First-principles data

crystal & system & theory & remark & ²H quadrupolar coupling constant (C_Q) [MHz] & η (EFG) \\
\hline
amorphous InGaZnO$_{4}$ generated with a cooling rate of 3 K/ps & H atom (neighbours Ga at 1.61 Å (which has 3 O), Zn at 1.88 Å (3 O); nearest O at 2.70 and 2.78 Å) at an O vacancy holding one H (charge -1; as H on metal; the missing O was bonded to 1 Ga and 2 Zn; nearest metals Ga at 1.8 Å, Zn at 2.0 Å, Zn at 2.7 Å, Ga at 3.0 Å and Ga at 3.3 Å) & HSE06 on r2SCAN geometries & such values missed their lab check, which had only other elements; a learned potential made the glass; metals trap two of the electrons, and in HSE06 such forms are almost never as stable as charge +1; includes a lasting rearrangement of the glass & 0.059 & 0.43 \\